Computed values

At the rev-vdW-DF2 level, atomic O adsorbed on Si-terminated Mo3Si(110) precovered with 17.7 Si per nm² (1.35 nm² cell) (remark: this method missed its lab check on clean surfaces; the search may have missed a lower arrangement of the layer) shows a formation energy referenced to gas-phase H$_{2}$O and H$_{2}$ of -1.50 eV and a change in adsorption energy relative to the clean surface (positive = weaker binding) of -0.83 eV.
At the r2SCAN ΔSCF on r2SCAN+rVV10 geometries level, a C atom (bonded to 2 C and O) of intact adsorbed hexafluoroacetylacetone (enol) on pristine β-Ga$_{2}$O$_{3}$(010) (coverage 0.73 per nm²) (remark: its lab check passed, but had no case like this; the surface is metastable, as it has a lower form; at best metastable, as a reacted form is lower; a bond of the surface opens) shows an E$_{B}$(C 1s) (adsorbate-free surface E$_{vac}$ = 0, calibrated to one experimental line) of 292.97 eV.
According to RPBE//r2SCAN+rVV10, the reaction 1/2 Br2(g) → Br(surface) on rearranged form of bare C54-TiSi$_{2}$(001), after adsorbing 0.6 Br per nm² (1.57 nm² cell) (remark: not checked against measurements; a rebuilt layer, which a real surface needn't reach) has a ΔE$_{r}$ averaged over coverage from 0 to this value of -1.65 eV.
According to LAK on r2SCAN geometries, an In atom (bonded to 6 O; 3.38 Å from the defect) at interstitial H (charge -1; as a hydroxyl; nearest metals In at 2.7 Å, In at 2.8 Å, Zn at 2.9 Å, In at 3.2 Å and In at 3.3 Å) in amorphous In-Ga-Zn-O (In:Ga:Zn = 10:1:1) (remark: such values missed their lab check, which had only other elements; a learned potential made the glass; it may ionize in a larger cell; metals trap two of the electrons, and in HSE06 such forms are almost never as stable as charge +1) has a ¹¹⁵In C_Q of 187 MHz.
According to PBEsol, randomly placed Re atoms on Ir sites in Ir [Fm-3m] (12.0 per 100 lattice sites) has a minimum Re–Re nearest-neighbor distance of 2.66 Å, a minimum interatomic distance r$_{min}$ for Re-Ir pairs of 2.65 Å and a minimum Ir–Ir nearest-neighbor distance of 2.66 Å.
According to LAK on r2SCAN geometries, an O atom (bonded to 1 Ga and 2 Zn at 1.86 to 2.04 Å) in amorphous Ga-Zn oxide (Ga:Zn = 1:1) (defect-free, quenched sample 6) (remark: such values missed their lab check; a learned potential made the glass; the sign means little, as η is near 1) has a ¹⁷O C_Q of -3.42 MHz.
At the PBEsol level, a single B-step kink (close-packed step, triangular microfacet) on (111) of cubic Co [Fm$\bar{3}$m] (unreconstructed, from the vicinal (13 15 7) surface with kinks 8.6 Å apart and terraces 7.1 Å wide, for the Co atom with 8 neighbours within 2.94 Å) shows a displacement u$_{⊥}$ from the bulk lattice site (normal to the vicinal plane, positive outwards) of -0.08 Å, an average relative bond-length change Δd/d$_{bulk}$ of -1.4 %, a centre of gravity of the occupied d states referenced to the Fermi energy of -2.04 eV and a magnetic moment on the atom of 1.75 Bohr magnetons.
At the HSE06 + one-dimensional multiphonon theory level, a missing nitrogen atom neighboring a substitutional carbon impurity at the silicon site in beta-Si$_{3}$N$_{4}$ (on the N site with 3 Si neighbours at a mean 1.74 Å, net spin 0 μB at charge -1 and 1 μB at charge -2, in a metastable form at charge -2) (remark: such values missed their lab check badly, and real capture can be far faster) shows a direct multiphonon electron capture cross-section at 300 K, charge state -1 of 3e-19 cm², a direct multiphonon electron capture cross-section at 150 K, charge state -1 of 2.6e-20 cm², a direct multiphonon electron capture cross-section at 450 K, charge state -1 of 1.1e-18 cm², a C$_{n}$ (300 K, direct multiphonon capture, defect charge q = -1 before capture) of 4.2e-12 cm³/s and an E$_{a}$ of the electron capture cross section around 300 K, defect initially in charge state -1 of 0.09 eV.
According to rev-vdW-DF2, the splitting of surface-bound HI into hydrogen and iodine adatoms on the (111) face of rhodium already carrying 3.0 CH$_{2}$CHCH$_{2}$ per square nanometer (1.01 nm² cell) (remark: the saddle is mainly another motion than the bond's breaking) has an I–H distance in the transition state, breaking bond of 1.99 Å, a magnitude of the imaginary frequency at the transition state in the rigid-slab approximation of 93 cm-1, a q$_{Bader}$(ads) at the TS of -0.28 e and a zero-point energy contribution to the forward activation barrier of -0.03 eV.
According to ωB97M-V//r2SCAN+rVV10, the reaction Zn* + NMe3(g) → Zn(NMe3)* at a top Zn atom (originally bonded to 5 F) on ZnF$_{2}$(110) (1.65 nm² cell) (remark: not checked against measurements) has a ligand-uptake reaction energy of -1.71 eV.
At the HSE06 ΔSCF on r2SCAN+rVV10 geometries level, a C atom (in a molecule with no bond to the surface; bonded to 3 H and N; one of 4 alike) of intact adsorbed Hf(NEtMe)4 on a-SiO$_{2}$ (4.1 Si-CH$_{3}$/nm²) (coverage 0.69 per nm²) (remark: not checked against measurements; one small patch, and a learned potential made the glass) shows a core-level C 1s binding-energy shift relative to C bonded to 3 H and N in gaseous Hf(NEtMe)4, a mean over 4 such atoms of -0.70 eV.
At the CCSD(T)//ωB97X-D3(BJ) level, the gas-phase dissociative ionization e⁻ + GeMe2(CF3) → GeMe(CF3)⁺ + CH3 + 2 e⁻ (remark: not checked against measurements) shows a 0 K thermochemical threshold energy of 11.05 eV.
According to LC-ωPBE-D3(BJ)/SMD//B3LYP-D4, the reaction in which HO$_{2}$⁻ in water oxidizes the silicon–silicon bond of the Si model cluster Si(SiH$_{3}$)(OH)$_{2}$-SiH$_{3}$ (6 further explicit waters, etchant at 1 mol/L, multistep oxidation) (remark: this method missed its lab check) has a ΔG of the reactant complex vs. separated reactants (25 °C) of -14.2 kJ/mol, a Gibbs free energy of the first transition state (Si-O bond formation) relative to the separated reactants at 25 °C of 25.8 kJ/mol, a ΔG(separated reactants → intermediate adduct) at 25 °C of 12.9 kJ/mol, a second transition-state free energy at 25 °C for silicon–oxygen bond formation with hydrogen transfer and cleavage of the Si–Si and O–O bonds, referenced to infinitely separated reactants of 47.6 kJ/mol and a ΔG$_{PC}$ relative to isolated reactants (T = 25 °C) of -547.1 kJ/mol.
At the harmonic transition-state theory on RPBE//rev-vdW-DF2 level, the reaction W(CH3)* → W* + CH3* on Si-terminated tetragonal WSi2(112) precovered with 14.5 Si per nm² (1.24 nm² cell) (remark: the surface itself rearranges; the search may have missed a lower arrangement of the layer) shows a log10 of the forward rate coefficient in s⁻¹ at 200 °C of 3.2, a log10 of the forward rate coefficient in s⁻¹ at 300 °C of 4.8 and a log10 of the forward rate coefficient in s⁻¹ at 400 °C of 5.9.
According to r2SCAN+rVV10, B4 ZnO with 4.17% S occupancy of the anion site (stress-free, Zn48O46S2 cell) has an average bond length of S of 2.270 Å.
At the HSE06 on r2SCAN geometries level, an O atom (bonded to 3 Ga; 3.73 Å from the defect) at interstitial H (charge -1; as a hydroxyl; nearest metals Ga at 2.5 Å, Ga at 2.5 Å, Ga at 2.6 Å, Ga at 3.0 Å and Ga at 3.1 Å) in amorphous gallium zinc oxide with an atomic Ga:Zn ratio of 2:1 (remark: such values missed their lab check; a learned potential made the glass; metals trap two of the electrons; includes a lasting rearrangement of the glass) shows a ¹⁷O C_Q of 5.59 MHz.
At the HSE06 level, a substitutional tungsten impurity at the hafnium site in ferroelectric orthorhombic HfO$_{2}$ (charge 0, spin 1, about C1 symmetry, nucleus: Hf with 7 O at 2.04 to 2.25 Å, 3.51 Å from the atom with the most spin) (remark: hardly checked against measurements for such a metal; the electron may be partly the host's own; the isotropic part lacks core polarization) shows a ¹⁷⁷Hf Fermi contact hyperfine interaction of 5.60 MHz and a ¹⁷⁷Hf anisotropic hyperfine parameter b (A∥ = a + 2b) of 0.34 MHz.
At the HSE06 at r2SCAN's lattice level, a substitutional sodium impurity at the cadmium site neighboring a substitutional silver impurity at the cadmium site in sphalerite-type CdTe (charge 0, Cs symmetry, local vibrational mode: the 3rd highest of 4 found about its light atoms) (remark: may lie within the host's longitudinal optical band) shows a harmonic vibrational frequency (64-site supercell, single k-point) of 164 cm-1.
According to LAK on r2SCAN geometries, an H atom (neighbours Zn at 1.54 Å (which has 3 O), In at 2.03 Å (4 O); nearest O at 2.34 and 2.77 Å) at an O vacancy with one H 2.6 Å away (charge -1; as H on metal; the missing O was bonded to 2 In and 2 Zn; the metals nearest to the vacant site are In at 1.6 Å, In at 1.9 Å, Zn at 2.6 Å, Zn at 2.7 Å and Zn at 2.9 Å) in amorphous In-Ga-Zn oxide (In:Ga:Zn = 5:1:6) (remark: such values missed their lab check, which had only other elements; a learned potential made the glass; it may ionize in a larger cell; metals trap two of the electrons, and in HSE06 such forms are almost never as stable as charge +1) has a NQCC C_Q for ²H of 0.086 MHz and an EFG asymmetry parameter η of 0.21.
At the r2SCAN level, an In atom (bonded to 6 O; 3.92 Å from the defect) at interstitial H (charge +1; as a hydroxyl; nearest metals In at 2.5 Å, In at 2.5 Å, In at 2.7 Å, Ga at 2.7 Å and Ga at 2.7 Å) in amorphous indium gallium oxide with an atomic In:Ga ratio of 1:2 (remark: not checked against measurements; a learned potential made the glass; without the cell's charged background, about 0.2 eV higher per unit of positive charge; with the core hole its sign may differ) shows an initial-state In 1s core-level shift (CLS) from the mean In binding energy in the defect-free film of -0.43 eV and a change in the atom's initial-state In 1s binding energy on introducing the defect of 0.05 eV.
At the DLPNO-CCSD(T)/CBS//B3LYP-D4 plus ωB97M-V/SMD solvation level, the aqueous OH⁻ etch step that cleaves the Si-H bond of SiH(NH$_{2}$)$_{2}$-H (a cluster representing H-rich nitride or polysilazane) (3 further explicit waters, etchant at 1 mol/L, associative path) (remark: this method missed its lab check; the change with temperature is unreliable) shows a base-10 logarithm of the per-bond Eyring rate in s⁻¹ at 80 °C and an etchant concentration of 1 mol L⁻¹ of 1.9.
According to ωB97X-D3(BJ), Ti(CH$_{3}$)I$_{3}$ + Al(CH$_{3}$)$_{3}$ → Ti(CH$_{3}$)$_{2}$I$_{2}$ + Al(CH$_{3}$)$_{2}$I (gas-phase ligand exchange) has a length of the newly formed Ti–C bond in the first product of 2.02 Å, a MBO(Ti–C) for the new bond in the first product of 1.20, a q_Ti (Hirshfeld, product 1) of 0.37 e, a distance between the newly bonded Al and I atoms in the second product of 2.47 Å, a MBO of the newly formed Al–I bond in product 2 of 1.13 and a charge on the aluminum centre in the second product by Hirshfeld partitioning of 0.53 e.
At the r2SCAN level, Ru_Ni at the CSL interface between NiAl(110) and bcc Ta(110) (most stable site, one solute atom per 0.70 nm², matched at 2:3 surface cells, rotated by 0°, Ta strained by 0.1% and 0.1%) (remark: an idealized interface, with no sites tried inside the Ta) shows a shortest Ru-Al distance from the solute of 2.52 Å, a shortest Ru-Ta distance from the solute of 2.66 Å, a shortest Ru-Ni distance from the solute of 2.90 Å, an atoms-in-molecules (AIM) charge of the Ru solute atom of -2.57 e and a V$_{Voronoi}$ of the Ru solute of 14.0 Å3.
According to rev-vdW-DF2//r2SCAN+rVV10, a reorganized form of the bare monoclinic ZrO$_{2}$ (001) facet after removal of 5.6 O/nm² and addition of 2 F in place of each (1.07 nm² cell) has a shift of the vacuum level from the unmodified surface, relative to the potential deep in the slab of 0.75 eV.